First-principles data

- K₄BeAs₂ (R-3m, #166): PBEsol (remark: doubtful) static dielectric constant 8.6